Simulation summary

Within r2SCAN + spin-orbit coupling, p-type transport in Ca2AlNbO6 (P21/c) is found to have a Seebeck coefficient at 300 K (doping 1e+18 per cm³) of 794 μV/K, a Seebeck coefficient at 300 K (doping 1e+19 per cm³) of 596 μV/K, a Seebeck coefficient at 300 K (doping 1e+20 per cm³) of 398 μV/K and a Seebeck coefficient at 300 K (doping 1e+21 per cm³) of 204 μV/K.
Within r2SCAN + spin-orbit coupling, p-type transport in Mg3ZnO4 (Cmmm) is found to have a Seebeck coefficient at 300 K (doping 1e+18 per cm³) of 860 μV/K, a Seebeck coefficient at 300 K (doping 1e+19 per cm³) of 661 μV/K, a Seebeck coefficient at 300 K (doping 1e+20 per cm³) of 463 μV/K and a Seebeck coefficient at 300 K (doping 1e+21 per cm³) of 265 μV/K.
P-type transport in Hg4ZnTe5 (R3m) was studied in r2SCAN + spin-orbit coupling (remark: The undoped crystal's own electrons and holes change the coefficient by 10 μV/K or more up to 10¹⁹ per cm³ at 300 K, up to 10¹⁹ at 600 K and up to 10²⁰ at 900 K, and the second set's often at heavier doping and lower temperature too. Those values, of which some even have their sign reversed, hang on the overlap, and on giving electrons and holes the same relaxation time. r2SCAN can close a real gap), where its Seebeck coefficient at 300 K (doping 1e+18 per cm³) equals -10 μV/K, its Seebeck coefficient at 300 K (doping 1e+19 per cm³) equals 127 μV/K, its Seebeck coefficient at 300 K (doping 1e+20 per cm³) equals 70 μV/K and its Seebeck coefficient at 300 K (doping 1e+21 per cm³) equals 26 μV/K.
P-type transport in Sn2OF2 (C2/m) was studied in HSE06 + spin-orbit coupling, where its Seebeck coefficient at 300 K (doping 1e+18 per cm³) equals 618 μV/K, its Seebeck coefficient at 300 K (doping 1e+19 per cm³) equals 420 μV/K, its Seebeck coefficient at 300 K (doping 1e+20 per cm³) equals 224 μV/K and its Seebeck coefficient at 300 K (doping 1e+21 per cm³) equals 65 μV/K.
P-type transport in triarsenic acid (P-1) was studied in r2SCAN + spin-orbit coupling (remark: The holes are so heavy that they may hop rather than move in bands, which the calculation assumes), where its Seebeck coefficient at 300 K (doping 1e+18 per cm³) equals 762 μV/K, its Seebeck coefficient at 300 K (doping 1e+19 per cm³) equals 564 μV/K, its Seebeck coefficient at 300 K (doping 1e+20 per cm³) equals 366 μV/K and its Seebeck coefficient at 300 K (doping 1e+21 per cm³) equals 170 μV/K.
Conduction-band electrons in Hg3S2F2 (I213) was studied in r2SCAN + spin-orbit coupling, where its Seebeck coefficient at 300 K (doping 1e+18 per cm³) equals -361 μV/K, its Seebeck coefficient at 300 K (doping 1e+19 per cm³) equals -175 μV/K and its Seebeck coefficient at 300 K (doping 1e+20 per cm³) equals -51 μV/K.
Within r2SCAN + spin-orbit coupling, conduction-band electrons in BaMg(SO4)2 (R-3) is found to have a Seebeck coefficient at 300 K (doping 1e+18 per cm³) of -404 μV/K, a Seebeck coefficient at 300 K (doping 1e+19 per cm³) of -213 μV/K, a Seebeck coefficient at 300 K (doping 1e+20 per cm³) of -68 μV/K and a Seebeck coefficient at 300 K (doping 1e+21 per cm³) of -50 μV/K.
Conduction-band electrons in 2H-tungsten disulphide was studied in r2SCAN + spin-orbit coupling (remark: The undoped crystal's own electrons and holes change the coefficient by 10 μV/K or more up to 10¹⁸ per cm³ at 900 K, and the second set's often at heavier doping and lower temperature too. Those values hang on the gap, and on giving electrons and holes the same relaxation time. r2SCAN usually makes a gap too narrow. HSE06 gives these bands a gap of 1.60 eV), where its Seebeck coefficient at 300 K (doping 1e+18 per cm³) equals -622 μV/K, its Seebeck coefficient at 300 K (doping 1e+19 per cm³) equals -425 μV/K, its Seebeck coefficient at 300 K (doping 1e+20 per cm³) equals -238 μV/K and its Seebeck coefficient at 300 K (doping 1e+21 per cm³) equals -86 μV/K.
Electrons in Mg4Se3S (Pm-3m) was studied in HSE06 + spin-orbit coupling, where its Seebeck coefficient at 300 K (doping 1e+18 per cm³) equals -341 μV/K, its Seebeck coefficient at 300 K (doping 1e+19 per cm³) equals -159 μV/K and its Seebeck coefficient at 300 K (doping 1e+20 per cm³) equals -72 μV/K.
Within r2SCAN + spin-orbit coupling, p-type transport in Rb2AgTaS4 (Fddd) is found to have a Seebeck coefficient at 300 K (doping 1e+18 per cm³) of 640 μV/K, a Seebeck coefficient at 300 K (doping 1e+19 per cm³) of 443 μV/K, a Seebeck coefficient at 300 K (doping 1e+20 per cm³) of 250 μV/K and a Seebeck coefficient at 300 K (doping 1e+21 per cm³) of 95 μV/K.
Conduction-band electrons in Cu2CdGeSe2S2 (C2) was studied in HSE06 + spin-orbit coupling, where its Seebeck coefficient at 300 K (doping 1e+18 per cm³) equals -250 μV/K, its Seebeck coefficient at 300 K (doping 1e+19 per cm³) equals -89 μV/K and its Seebeck coefficient at 300 K (doping 1e+20 per cm³) equals -27 μV/K.
P-type transport in KTlO2 (R-3m) was studied in HSE06 + spin-orbit coupling, where its Seebeck coefficient at 300 K (doping 1e+18 per cm³) equals 741 μV/K, its Seebeck coefficient at 300 K (doping 1e+19 per cm³) equals 544 μV/K, its Seebeck coefficient at 300 K (doping 1e+20 per cm³) equals 356 μV/K and its Seebeck coefficient at 300 K (doping 1e+21 per cm³) equals 193 μV/K.
Within HSE06 + spin-orbit coupling, conduction-band electrons in cubic scandium trihydride is found to have a Seebeck coefficient at 300 K (doping 1e+18 per cm³) of -8 μV/K, a Seebeck coefficient at 300 K (doping 1e+19 per cm³) of -8 μV/K, a Seebeck coefficient at 300 K (doping 1e+20 per cm³) of -8 μV/K and a Seebeck coefficient at 300 K (doping 1e+21 per cm³) of -11 μV/K.
P-type transport in MgTiSiO5 (Cc) was studied in HSE06 + spin-orbit coupling, where its Seebeck coefficient at 300 K (doping 1e+18 per cm³) equals 773 μV/K, its Seebeck coefficient at 300 K (doping 1e+19 per cm³) equals 574 μV/K, its Seebeck coefficient at 300 K (doping 1e+20 per cm³) equals 376 μV/K and its Seebeck coefficient at 300 K (doping 1e+21 per cm³) equals 182 μV/K.
Within r2SCAN + spin-orbit coupling, electrons in NaYO2 (C2/c) is found to have a Seebeck coefficient at 300 K (doping 1e+18 per cm³) of -575 μV/K, a Seebeck coefficient at 300 K (doping 1e+19 per cm³) of -378 μV/K, a Seebeck coefficient at 300 K (doping 1e+20 per cm³) of -192 μV/K and a Seebeck coefficient at 300 K (doping 1e+21 per cm³) of -63 μV/K.
Electrons in Pb2WO5 (C2/m) was studied in HSE06 + spin-orbit coupling, where its Seebeck coefficient at 300 K (doping 1e+18 per cm³) equals -533 μV/K, its Seebeck coefficient at 300 K (doping 1e+19 per cm³) equals -336 μV/K, its Seebeck coefficient at 300 K (doping 1e+20 per cm³) equals -148 μV/K and its Seebeck coefficient at 300 K (doping 1e+21 per cm³) equals -29 μV/K.